Computed values

| Compound | Case | Method | Remark | Result |
|---|---|---|---|---|
| F diffusion along the Σ11 (332)[1-10] symmetric tilt grain boundary in bcc W | - | r2SCAN | this method missed its lab check | energy penalty for substitutional occupancy by F relative to its most stable state there 0.77 eV; interstitial F energy relative to the most stable F site there 0.00 eV |
| F diffusion along the Σ13 (510)[001] STGB in bcc Mo | - | RPBE | the same calculation in r2SCAN missed its lab check | energy penalty for substitutional occupancy by F relative to its most stable state there 0.07 eV; interstitial F energy relative to the most stable F site there 0.00 eV |
| fluorine diffusion along the CSL heterointerface of Rh(111) and Al-terminated α-phase Al2O3(0001) | near-coincidence 3:1 cell, rotated through 30°, Al2O3 layer under -2.2% and -2.2% in-plane strain | r2SCAN | this method missed its lab check; an idealized interface; the cell's two interfaces act on each other across the thin layer | energy penalty for substitutional occupancy by F relative to its most stable state there 0.87 eV; relative energy of the substitutional F–vacancy pair on Rh sites, referenced to the most stable F state there 0.00 eV |